Simulation summary

hexagonal La2O3 (P-3m1, trigonal), (Al_La–Va_O) defect complex, charge +1, at a 6-fold site of O, C1 but nearly Cs symmetry, local vibrational mode: the 2nd highest of 4, mainly a stretch of O-Al; RPBE at r2SCAN's lattice (remark: its lab check passed, but had no case like this); harmonic frequency 644 cm^-1
surface-hydroxylated α-Al2O3(0001) with bridge-bonded OH at an areal density of 15.3 nm⁻², band of the Si-O stretch of O bonded to two Al and Si (one mode per cell) at the reacting site before the step O-H* + O-SiMe2(NMe2)* → (O)2SiMe2* + HNMe2 (earlier: SiMe2(NMe2)2 binds at O-H and loses NMe2 as HNMe2), 1.4 nm² cell; rev-vdW-DF2 (remark: such values missed their lab check in r2SCAN+rVV10); harmonic vibrational frequency 887 cm^-1
bare Ru(0001), band of the Ru-C stretch of CH2 bonded to C and Ru (mixed with the skeletal bend at CH bonded to two C, Pt and Ru; one mode per cell) at the reacting site after the step Pt(MeCp)Me3 → C9H15Pt* + H* (Pt(MeCp)Me3 dissociates at a C-H bond of the ring's methyl), 1.0 nm² cell; rev-vdW-DF2 (remark: such values missed their lab check in r2SCAN+rVV10; the product may have lower forms); harmonic vibrational frequency 458 cm^-1
zinc-blende InP (F-43m, cubic), (O_P–Si_In) defect complex, charge +2, Cs symmetry, local vibrational mode: the 3rd highest of 7 found about its light atoms; RPBE at r2SCAN's lattice (remark: the defect has a further local mode, which wasn't calculated); harmonic wavenumber for a supercell of 64 lattice sites with single-k-point sampling 394 cm^-1
cubic Y2O3, (Al_Y–Ge_Y) defect complex, charge +1, C1 symmetry, local vibrational mode: the only one found about its light atoms, mostly of atoms other than the defect's Al; PBEsol at r2SCAN's lattice (remark: its lab check passed, but had no case like this; may lie within the host's longitudinal optical band); harmonic frequency 606 cm^-1
OH-terminated α-cristobalite SiO2(101) with 4.9 single Si-OH groups per nm², loss peak (mostly the O-H stretch of weakly hydrogen-bonded OH bonded to Si; the higher in wavenumber of 2 such) in the infrared difference spectrum (after less before, reacting groups only, field normal to the surface, 20 cm-1 line width) of the step O-H* + Hf(MeCp)2Me(OMe) → O-Hf(MeCp)2(OMe)* + CH4, 1.6 nm² cell; r2SCAN+rVV10 (remark: such values missed their lab check in r2SCAN+rVV10; the product may have lower forms); harmonic vibrational frequency 3773 cm^-1
otherwise H-covered Si(110), band of the Si-Si stretch of SiH3 bonded to Si (mixed with the Si-Si stretch of SiH2 bonded to two Si; motion of the slab's own bonds; one mode per cell) at the reacting site before the step Si2H5* → SiH* + SiH4(g) (at two bonded surface atoms (Si-Si2H5 and Si-H)), 1.3 nm² cell; r2SCAN+rVV10 (remark: less sure, as it couples to atoms that were held); harmonic vibrational frequency 410 cm^-1
amorphous InGaZnO4 surface model (OH coverage = 6.9 nm⁻²), band of the bend of OH bonded to Al and In (mixed with the bend of OH bonded to Ga and In; the higher in wavenumber of 2 such; one mode per cell) at the reacting site after the step O-H* + O-AlCl2* → (O)2AlCl* + HCl (earlier: AlCl3 monomer binds at O-H and loses Cl as HCl), 1.2 nm² cell; DFT (PBEsol) (remark: such values missed their lab check in r2SCAN+rVV10; one small patch, and a learned potential made the glass; other bonds also changed, which the equation doesn't show; the product may have lower forms); harmonic vibrational frequency 725 cm^-1
wurtzite GaN (P63mc), F on N's site next to Li on Ga's site, charge 0, Cs symmetry, local vibrational mode: the 2nd highest of 6, mostly of atoms other than the defect's Li and F; PBEsol at r2SCAN's lattice (remark: may lie within the host's longitudinal optical band); harmonic wavenumber for a supercell of 72 lattice sites with single-k-point sampling 736 cm^-1
wurtzite ZnO (P63mc, hexagonal), (Mg_Zn–Li_i) defect complex, charge +1, Cs symmetry, local vibrational mode: the 3rd highest of 5, in a phonon gap; RPBE at r2SCAN's lattice (remark: its lab check passed, but had no case like this); harmonic frequency 310 cm^-1
4H-SiC(0001) with 1 ML of OH atop the surface Si atoms, band of the antisymmetric Hf-N stretch of N bonded to two C and Hf (mixed with the skeletal bend at N bonded to two C and Hf; rock of CH3 bonded to N; one mode per cell) at the reacting site after the step O-H* + Hf(NMe2)4 → O-Hf(NMe2)3* + HNMe2, 1.0 nm² cell; rev-vdW-DF2 (remark: an idealized termination; the product may have lower forms; less sure, as it couples to atoms that were held); harmonic vibrational frequency 510 cm^-1
aminated m-HfO2(001) (bridging NH2: 3.8 nm⁻², bridging OH: 3.8 nm⁻²), gain peak (mostly the antisymmetric C-H stretch of CH3 bonded to Si) in the infrared difference spectrum (after less before, reacting groups only, field normal to the surface, 20 cm-1 line width) of the step N-H* + SiMe3(NMe2) → N-SiMe3* + HNMe2, 1.1 nm² cell; r2SCAN+rVV10 (remark: such values missed their lab check in r2SCAN+rVV10; the product may have lower forms); harmonic vibrational frequency 3082 cm^-1
zinc-blende GaAs (F-43m), Mg on Ga's site next to interstitial Li, charge 0, C2v symmetry, local vibrational mode: the 4th highest of 6; DFT (r2SCAN); harmonic frequency 350 cm^-1; ω_harm (⁶Li substituted for ⁷Li at the defect Li) 351 cm^-1; vibrational frequency in the harmonic approximation with magnesium-26 rather than magnesium-24 in the defect center 340 cm^-1
NH2/NH-terminated β-Si3N4(0001) (6.0 NH2 nm⁻², 6.0 NH nm⁻²), band of the antisymmetric B-H stretch of BH2 bonded to B and N (2 modes per cell) at the reacting site after the step N-H* + B2H6 → N-B2H5* + H2, 1.5 nm² cell; r2SCAN+rVV10 (remark: such values missed their lab check in r2SCAN+rVV10; the product may have lower forms); ω_harm (intensity-weighted mean) 2591 cm^-1; anharmonic wavenumber estimated from a Morse potential 2491 cm^-1; harmonic wavenumber after deuteration (H → D) 1938 cm^-1
Mo(110)-(2×1)-O with O in threefold hollows at half-monolayer coverage, band of the bend of NH bonded to two Mo and N (the higher in wavenumber of 2 such; one mode per cell) at the reacting site after the step N2H4 → NHNH2* + H* (N2H4 dissociates at a bond to H), 1.1 nm² cell; rev-vdW-DF2 (remark: such values missed their lab check in r2SCAN+rVV10; the product may have lower forms); harmonic vibrational frequency 1322 cm^-1
2H-MoS2 (P63/mmc, hexagonal), (N_S–Se_S) defect complex, 2H polytype, at the measured lattice, charge 0, C1 symmetry, local vibrational mode: the 3rd highest of 4; DFT (r2SCAN); harmonic frequency 558 cm^-1; ν̃_harm (¹⁴N → ¹⁵N at the defect's N) 540 cm^-1
cubic AlAs, (C_As–Te_As) defect complex, charge 0, Cs symmetry, local vibrational mode: the 3rd highest of 13 found about its light atoms, mainly a stretch of Al-C; RPBE at r2SCAN's lattice (remark: further local modes may be missing); harmonic wavenumber for a supercell of 64 lattice sites with single-k-point sampling 613 cm^-1
Si0.5Ge0.5(100)-(2×1), with one H on each dimer atom, gain peak (mostly the symmetric C-H stretch of CH2 bonded to C and N) in the infrared difference spectrum (after less before, reacting groups only, field normal to the surface, 20 cm-1 line width) of the step Si-H* + Hf(NEtMe)4 → Si-Hf(NEtMe)3* + HNEtMe, 1.2 nm² cell; r2SCAN+rVV10 (remark: one random arrangement of the alloy; the product may have lower forms); harmonic vibrational frequency 2908 cm^-1
bare copper (110) substrate, band of the symmetric C-H stretch of CH3 bonded to Si (3 modes per cell) at the reacting site after the step SiMe3(NMe2) → SiMe3* + NMe2*, 1.1 nm² cell; r2SCAN+rVV10 (remark: such values missed their lab check in r2SCAN+rVV10; the product may have lower forms); ω_harm (intensity-weighted mean) 2979 cm^-1; anharmonic wavenumber estimated from a Morse potential 2849 cm^-1; harmonic wavenumber after deuteration (H → D) 2140 cm^-1
diamond-cubic Ge, (As_Ge–O_i) defect complex, at the measured lattice, charge +1, C1 symmetry, local vibrational mode: the 2nd highest of 2; DFT (r2SCAN); harmonic frequency 442 cm^-1; harmonic wavenumber for a supercell of 64 lattice sites with single-k-point sampling 440 cm^-1; harmonic wavenumber after ¹⁶O → ¹⁸O isotopic substitution of the defect's oxygen 429 cm^-1